Computed values

BaTi2O5 [C2] | r2SCAN | largest eigenvalue of κ_lat (r2SCAN, phonon BTE, T = 300 K) 2.93 W/(m·K)